PBE run on Hf3Si3N8 (space group R3), C substituting for N (next to 3 Si), 6.25% C finished: lattice constant a = 9.346 Å, lattice constant c = 6.702 Å, mean distance from the doped site to its 3 nearest neighbours = 1.912 Å, change in volume per atom = 1.222 %
PBE run on Si2AsP, atomically thin sheet (remark: doubtful) finished: ionization potential = 5.64 eV